Computed values

According to DFT (r2SCAN), BaBiLiSSe2 [Cmcm] has a heat of formation of -1.40 eV atom⁻¹.